Calculated properties

Calculations on Mg₄AuGa (#97) with DFT-r2SCAN yield a computed band gap of 0.00 eV. With M06-HF, we obtain for InGa₂AlAs₄ (#115) a computed band gap of 5.61 eV.